DFT results

MgO [Fm-3m], interstitial Zn by DD-RSH-CAM → minimum Zn–O interatomic distance in charge state +2 1.87 Å, minimum Zn–O interatomic distance in charge state +1 1.91 Å, minimum Zn–O interatomic distance in charge state 0 1.97 Å
amorphous phase of In-Ga-Zn-O with 1:1:2 cation stoichiometry, In atom (neighbours O at 2.10, 2.16, 2.17, 2.18, 2.23 and 2.30 Å; nearest metal Zn at 3.11 Å; 3.36 Å from the defect) at interstitial H (charge 0; as H on metal; nearest metals Zn at 1.7 Å, In at 1.8 Å, Zn at 2.7 Å, Ga at 3.3 Å and In at 3.4 Å) by HSE06 on r²SCAN geometries (remark: a learned potential made the glass; the structure isn't a minimum in HSE06; this method's Ga and In couplings were 30 to 70% too small in two measured radicals; the isotropic part lacks core polarization; this form is never the stable one in HSE06) → isotropic hyperfine constant A<sub>iso</sub> of ¹¹⁵In -94.4 MHz, principal hyperfine parameter A<sub>ii</sub> of ¹¹⁵In (smallest in magnitude) -93.0 MHz, intermediate-magnitude principal value of the ¹¹⁵In hyperfine tensor -94.0 MHz, ¹¹⁵In hyperfine coupling tensor principal component (largest in magnitude) -96.1 MHz